1. VNi2 in No. 139: DFT-PBE near-Fermi-level density of states (DOS, window half-width ≈ 0.2 eV) 0.777 states/eV per atom, mean Fermi speed 2.307 10⁵ m/s
2. purple plague (AuAl2) in Fm-3m, at 6 GPa: rSCAN near-Fermi-level density of states (DOS, window half-width ≈ 0.2 eV) 0.282 states/eV per atom, mean Fermi speed 11.40 10⁵ m/s
3. ZrYAg6 in R-3m, on the lattice of ErYAg6: DFT-PBEsol near-Fermi-level density of states (DOS, window half-width ≈ 0.2 eV) 0.798 states/eV per atom
4. ordered In0.875Ga0.125 in No. 65: WC near-Fermi-level density of states (DOS, window half-width ≈ 0.2 eV) 0.458 states/eV per atom
5. WTiCN in No. 160: revPBE near-Fermi-level density of states (DOS, window half-width ≈ 0.2 eV) 0.345 states/eV per atom, mean Fermi speed 6.103 10⁵ m/s
6. In2NSb in P3m1: DFT-PBEsol (remark: doubtful) near-Fermi-level density of states (DOS, window half-width ≈ 0.2 eV) 0.280 states/eV per atom, mean Fermi speed 7.680 10⁵ m/s
7. NbTiSiGe in No. 47: DFT-PBEsol near-Fermi-level density of states (DOS, window half-width ≈ 0.2 eV) 0.499 states/eV per atom
8. ordered W0.8Mo0.2C in No. 8, 20 GPa: DFT (LDA) near-Fermi-level density of states (DOS, window half-width ≈ 0.2 eV) 0.159 states/eV per atom
9. ScCu2PS2 in No. 139, using the YCu2PS2 cell parameters: DFT-PBE near-Fermi-level density of states (DOS, window half-width ≈ 0.2 eV) 0.837 states/eV per atom
10. Fe4CoPd5 in No. 123: DFT-r2SCAN near-Fermi-level density of states (DOS, window half-width ≈ 0.2 eV) 0.635 states/eV per atom, spin polarization around the Fermi energy -59.58 %, highest spin moment of any atom 3.210 Bohr magnetons
11. Hf4PdCd in No. 12: DFT-PBE near-Fermi-level density of states (DOS, window half-width ≈ 0.2 eV) 0.515 states/eV per atom
12. K2TiMoO6 in No. 123, 15 GPa: DFT-PBE near-Fermi-level density of states (DOS, window half-width ≈ 0.2 eV) 0.090 states/eV per atom
13. MoReTe4 in No. 187, 1.5 GPa: DFT (LDA) near-Fermi-level density of states (DOS, window half-width ≈ 0.2 eV) 0.609 states/eV per atom, highest spin moment of any atom 0.000 Bohr magnetons
14. KSrNbTaO6 in No. 216: AM05 near-Fermi-level density of states (DOS, window half-width ≈ 0.2 eV) 0.170 states/eV per atom
15. strontium disilicide in No. 164: rSCAN near-Fermi-level density of states (DOS, window half-width ≈ 0.2 eV) 0.173 states/eV per atom, mean Fermi speed 6.352 10⁵ m/s
16. Ru2CuAl6 in No. 12, 2.5 GPa: optB86b-vdW near-Fermi-level density of states (DOS, window half-width ≈ 0.2 eV) 0.214 states/eV per atom
17. ordered Si2.5Ge1.5C in No. 119, (001) plane strained biaxially by +3%, remaining dimensions unchanged: GFN1-xTB (tight binding) near-Fermi-level density of states (DOS, window half-width ≈ 0.2 eV) 0.048 states/eV per atom, energy relative to the unstrained structure 23.63 meV/atom, average in-plane stress (tensile positive) 6.838 GPa
18. PbAlGeH in P3m1: RPBE near-Fermi-level density of states (DOS, window half-width ≈ 0.2 eV) 0.128 states/eV per atom
19. cubic CaMoO3, 2 GPa: DFT-PBE (remark: doubtful) near-Fermi-level density of states (DOS, window half-width ≈ 0.2 eV) 0.339 states/eV per atom
20. HfZr2N3 in No. 71: DFT (LDA) near-Fermi-level density of states (DOS, window half-width ≈ 0.2 eV) 0.317 states/eV per atom
21. ordered Hf0.25Ti0.75Si in No. 6, (001) plane strained biaxially by +3%, remaining dimensions unchanged: DFT-PBEsol near-Fermi-level density of states (DOS, window half-width ≈ 0.2 eV) 0.317 states/eV per atom, energy relative to the unstrained structure 29.31 meV/atom, average in-plane stress (tensile positive) 9.932 GPa
22. MgY2NiAu in Cmmm: LAK near-Fermi-level density of states (DOS, window half-width ≈ 0.2 eV) 0.675 states/eV per atom
23. tantalum disulfide, two-dimensional crystal, -0.75% equibiaxial in-plane strain: DFT-PBE near-Fermi-level density of states (DOS, window half-width ≈ 0.2 eV) 0.726 states/eV per atom, energy relative to the unstrained structure 1.734 meV/atom, average in-plane stress (tensile positive) -1.245 N/m
24. BiNbSe4 in No. 187: PBE+D3(BJ) near-Fermi-level density of states (DOS, window half-width ≈ 0.2 eV) 0.847 states/eV per atom
25. fluorite-type cobalt disilicide in No. 225: RPBE+SOC near-Fermi-level density of states (DOS, window half-width ≈ 0.2 eV) 0.344 states/eV per atom, mean Fermi speed 7.453 10⁵ m/s
26. Rh in Fm-3m: AM05 near-Fermi-level density of states (DOS, window half-width ≈ 0.2 eV) 1.266 states/eV per atom, mean Fermi speed 6.221 10⁵ m/s
27. L12 TaCo3: r²SCAN+rVV10 near-Fermi-level density of states (DOS, window half-width ≈ 0.2 eV) 0.699 states/eV per atom, mean Fermi speed 3.047 10⁵ m/s
28. ordered Sn0.4Si0.6 in No. 44: DFT (LDA) (remark: doubtful) near-Fermi-level density of states (DOS, window half-width ≈ 0.2 eV) 0.067 states/eV per atom
29. RuNiSi4 in No. 123: DFT-PBEsol near-Fermi-level density of states (DOS, window half-width ≈ 0.2 eV) 0.354 states/eV per atom, modulus of rigidity (Hill average) 48.74 GPa, VRH Young's modulus 133.4 GPa, C11 223.1 GPa, C12 120.6 GPa, C13 155.2 GPa
30. CaScFe4 in No. 216: rev-vdW-DF2 near-Fermi-level density of states (DOS, window half-width ≈ 0.2 eV) 0.857 states/eV per atom, spin polarization around the Fermi energy -20.58 %, highest spin moment of any atom 1.544 Bohr magnetons
31. CoMo in No. 221: revTPSS near-Fermi-level density of states (DOS, window half-width ≈ 0.2 eV) 1.038 states/eV per atom, spin polarization around the Fermi energy 2.50 %, highest spin moment of any atom 1.594 Bohr magnetons
32. Hf4ZrCN4 in No. 44, -1.6% (001) biaxial strain: DFT-PBEsol near-Fermi-level density of states (DOS, window half-width ≈ 0.2 eV) 0.274 states/eV per atom, energy relative to the unstrained structure 11.15 meV/atom, average in-plane stress (tensile positive) -9.605 GPa